initially bare W(110), after adsorbing 14.2 H per nm², 0.85 nm² cell
functional: r²SCAN+rVV10
mean Bader charge before the modification (surface W bonded to 3 H of the added atoms): -0.07 e
mean Bader charge after the modification (surface W bonded to 3 H of the added atoms): 0.40 e
mean length of the intact back bonds to W before the modification (surface W bonded to 3 H of the added atoms): 2.717 Å
mean length of the intact back bonds to W after the modification (surface W bonded to 3 H of the added atoms): 2.728 Å

surface of amorphous Al$_{2}$O$_{3}$, initially clean, with HCl adsorbed at an areal density of 7.2 nm⁻², 1.11 nm² surface cell
functional: r²SCAN+rVV10
remark: a rebuilt layer, which a real surface needn't reach; one patch of a glass that a learned potential made
mean Bader charge before the modification (surface Al bonded to 1 Cl of the added atoms): 2.59 e
mean Bader charge after the modification (surface Al bonded to 1 Cl of the added atoms): 2.58 e
mean length of the intact back bonds to O before the modification (surface Al bonded to 1 Cl of the added atoms): 1.815 Å
mean length of the intact back bonds to O after the modification (surface Al bonded to 1 Cl of the added atoms): 1.858 Å

hydroxylated rutile SnO2(110), with 4.7 terminal OH and 4.7 bridging OH per nm², after replacing 4.7 OH per nm² by Cl, 1.29 nm² cell
functional: r²SCAN+rVV10
remark: sensitive to the slab's thickness
mean Bader charge before the modification (surface Sn bonded to 1 Cl of the added atoms): 2.60 e
mean Bader charge after the modification (surface Sn bonded to 1 Cl of the added atoms): 2.53 e
mean length of the intact back bonds to O before the modification (surface Sn bonded to 1 Cl of the added atoms): 2.078 Å
mean length of the intact back bonds to O after the modification (surface Sn bonded to 1 Cl of the added atoms): 2.076 Å

initially bare Cu(111), after adsorbing 1.5 N per nm², 0.66 nm² cell
functional: r²SCAN+rVV10
mean Bader charge before the modification (surface Cu bonded to 1 N of the added atoms): -0.03 e
mean Bader charge after the modification (surface Cu bonded to 1 N of the added atoms): 0.24 e
mean length of the intact back bonds to Cu before the modification (surface Cu bonded to 1 N of the added atoms): 2.513 Å
mean length of the intact back bonds to Cu after the modification (surface Cu bonded to 1 N of the added atoms): 2.559 Å

Br-adsorbed Ir(111) (θ = 15.7 Br/nm², initially adsorbate-free surface), 0.76 nm² surface cell
functional: r²SCAN+rVV10
remark: a rebuilt layer, which a real surface needn't reach
mean Bader charge before the modification (surface Ir bonded to 1 Br of the added atoms): -0.07 e
mean Bader charge after the modification (surface Ir bonded to 1 Br of the added atoms): 0.08 e
mean length of the intact back bonds to Ir before the modification (surface Ir bonded to 1 Br of the added atoms): 2.697 Å
mean length of the intact back bonds to Ir after the modification (surface Ir bonded to 1 Br of the added atoms): 2.687 Å

Br-adsorbed Si(100) (θ = 10.2 Br/nm², clean starting surface: p(2×2), buckled dimers), 1.18 nm² surface cell
functional: r²SCAN+rVV10
remark: a rebuilt layer, which a real surface needn't reach
mean Bader charge before the modification (lifted surface Si bonded to 3 Br of the added atoms): -0.36 e
mean Bader charge after the modification (lifted surface Si bonded to 3 Br of the added atoms): 1.95 e

initially bare Si0.5Ge0.5(100), with buckled dimers (p(2×2)), after adsorbing 4.9 F per nm², 1.23 nm² surface cell
functional: r²SCAN+rVV10
remark: a rebuilt layer, which a real surface needn't reach; one random arrangement of the alloy
mean Bader charge before the modification (lifted surface Si bonded to 3 F of the added atoms): 0.21 e
mean Bader charge after the modification (lifted surface Si bonded to 3 F of the added atoms): 2.12 e

β-Si$_{3}$N$_{4}$(10-10) slab, initially unpassivated, carrying adsorbed chlorine at an areal density of 9.1 atoms/nm², 1.32 nm² surface cell
functional: r²SCAN+rVV10
remark: a rebuilt layer, which a real surface needn't reach
mean Bader charge before the modification (surface N bonded to 1 Cl of the added atoms): -2.28 e
mean Bader charge after the modification (surface N bonded to 1 Cl of the added atoms): -1.69 e
mean length of the intact back bonds to Si before the modification (surface N bonded to 1 Cl of the added atoms): 1.614 Å
mean length of the intact back bonds to Si after the modification (surface N bonded to 1 Cl of the added atoms): 1.726 Å

N-adsorbed Ru(0001) (θ = 15.9 N/nm², initially adsorbate-free surface), 0.76 nm² surface cell
functional: r²SCAN+rVV10
remark: a rebuilt layer, which a real surface needn't reach
mean Bader charge before the modification (surface Ru bonded to 1 N of the added atoms): 0.01 e
mean Bader charge after the modification (surface Ru bonded to 1 N of the added atoms): 0.27 e
mean length of the intact back bonds to Ru before the modification (surface Ru bonded to 1 N of the added atoms): 2.660 Å
mean length of the intact back bonds to Ru after the modification (surface Ru bonded to 1 N of the added atoms): 2.695 Å

NiSi(010) (Pnma, b < a and b < c) with 10.6 F atoms per nm² adsorbed on the clean surface, 1.13 nm² surface cell
functional: r²SCAN+rVV10
remark: a rebuilt layer, which a real surface needn't reach; the starting surface has a lower form
mean Bader charge before the modification (surface Ni bonded to 1 F of the added atoms): -0.53 e
mean Bader charge after the modification (surface Ni bonded to 1 F of the added atoms): -0.30 e
mean length of the intact back bonds to Si before the modification (surface Ni bonded to 1 F of the added atoms): 2.257 Å
mean length of the intact back bonds to Si after the modification (surface Ni bonded to 1 F of the added atoms): 2.245 Å

initially bare Ag(100), after adsorbing 6.0 Br per nm², 1.33 nm² cell
functional: r²SCAN+rVV10
mean Bader charge before the modification (surface Ag bonded to 2 Br of the added atoms): -0.02 e
mean Bader charge after the modification (surface Ag bonded to 2 Br of the added atoms): 0.20 e
mean length of the intact back bonds to Ag before the modification (surface Ag bonded to 2 Br of the added atoms): 2.870 Å
mean length of the intact back bonds to Ag after the modification (surface Ag bonded to 2 Br of the added atoms): 2.883 Å

initially bare Ni(111), after adsorbing 19.2 Cl per nm², 0.62 nm² cell
functional: r²SCAN+rVV10
remark: a lower structure may exist; a rebuilt layer, which a real surface needn't reach
mean Bader charge before the modification (surface Ni bonded to 2 Cl of the added atoms): -0.04 e
mean Bader charge after the modification (surface Ni bonded to 2 Cl of the added atoms): 0.37 e
mean length of the intact back bonds to Ni before the modification (surface Ni bonded to 2 Cl of the added atoms): 2.444 Å
mean length of the intact back bonds to Ni after the modification (surface Ni bonded to 2 Cl of the added atoms): 2.547 Å

Cl-adsorbed Al(100) (θ = 9.4 Cl/nm², initially adsorbate-free surface), 1.27 nm² surface cell
functional: r²SCAN+rVV10
remark: a rebuilt layer, which a real surface needn't reach
mean Bader charge before the modification (lifted surface Al bonded to 4 Cl of the added atoms): 0.00 e

aminated monoclinic HfO2(001), with 3.8 bridging NH2 and 3.8 bridging OH per nm², after replacing 2.8 NH2 per nm² by Cl, 1.05 nm² surface cell
functional: r²SCAN+rVV10
remark: a rebuilt layer, which a real surface needn't reach; the starting surface has a lower form
mean Bader charge before the modification (surface Hf bonded to 1 Cl of the added atoms): 2.66 e
mean Bader charge after the modification (surface Hf bonded to 1 Cl of the added atoms): 2.66 e
mean length of the intact back bonds to O before the modification (surface Hf bonded to 1 Cl of the added atoms): 2.078 Å
mean length of the intact back bonds to O after the modification (surface Hf bonded to 1 Cl of the added atoms): 2.104 Å

initially clean InP(110) after adsorption of 12.2 H atoms per nm², 1.47 nm² surface cell
functional: r²SCAN+rVV10
remark: a rebuilt layer, which a real surface needn't reach
mean Bader charge before the modification (surface P bonded to 1 H of the added atoms): -0.85 e
mean Bader charge after the modification (surface P bonded to 1 H of the added atoms): -0.17 e
mean length of the intact back bonds to In before the modification (surface P bonded to 1 H of the added atoms): 2.533 Å
mean length of the intact back bonds to In after the modification (surface P bonded to 1 H of the added atoms): 2.565 Å

AlN(10-10), with one OH on each top Al and one H on each top N, after adsorbing 8.6 HF per nm², 0.93 nm² surface cell
functional: r²SCAN+rVV10
remark: a rebuilt layer, which a real surface needn't reach; the starting surface has a lower form
mean Bader charge before the modification (surface N bonded to 1 H of the added atoms): -2.50 e
mean Bader charge after the modification (surface N bonded to 1 H of the added atoms): -2.04 e
mean length of the intact back bonds to Al before the modification (surface N bonded to 1 H of the added atoms): 1.883 Å
mean length of the intact back bonds to Al after the modification (surface N bonded to 1 H of the added atoms): 1.930 Å